Calculated properties

Task: estimate the ωB97M-V with measured sublimation enthalpies result for the reaction MoOCl4(g) + CO(g) → Mo(s) + CO2(g) + 2 Cl2(g) (remark: this method missed its lab check).
Answer: reaction enthalpy at 298 K 2.19 eV

Q: What does ωB97M-V with measured sublimation enthalpies give for the reaction RuH2(PF3)4(g) + 4 O3(g) → Ru(s) + 4 POF3(g) + H2(g) + 4 O2(g) (remark: this method missed its lab check)?
A: The reaction enthalpy at 298 K is -17.21 eV.

Q: What does ωB97M(2) with measured sublimation enthalpies give for the reaction Ir(MeCp)(chd)(g) + 15/2 H2(g) → Ir(s) + C6H6(g) + 6 CH4(g) (chd: 1,3-cyclohexadiene) (remark: the same calculation in ωB97M-V missed its lab check)?
A: The reaction enthalpy at 298 K is -5.52 eV.

Task: estimate the CCSD(T) with measured sublimation enthalpies result for the reaction Rh(CH2CHCHCH2)Cp(g) + 9 NH3(g) → Rh(s) + 9 HCN(g) + 29/2 H2(g).
Answer: reaction enthalpy at 298 K 13.96 eV

Task: estimate the ωB97M(2) with measured sublimation enthalpies and rev-vdW-DF2's formation energy of the solid result for the reaction 8 Al(C2H5)3(g) + RuCl2(CO)3(g) → RuAl6(s) + 2 AlCl(g) + 12 C2H4(g) + 12 C2H6(g) + 3 CO(g) (remark: the same calculation in ωB97M-V missed its lab check).
Answer: reaction enthalpy at 298 K 1.86 eV

Task: estimate the ωB97M-V with measured sublimation enthalpies and rev-vdW-DF2's formation energy of the solid result for the gas-to-solid reaction forming one MoSi$_2$(s) from MoCl$_5$(g) and 13/4 SiH$_3$N(CH$_3$)$_2$(g), with 5/4 SiCl$_4$(g), 13/4 CH$_3$NCH$_2$(g) and 13/2 H$_2$(g) as by-products (remark: this method missed its lab check).
Answer: reaction enthalpy at 298 K -2.22 eV